DFT results

When HgGeSe (Pmn21) is calculated with HISS, the calculated bandgap energy is 0.0 eV.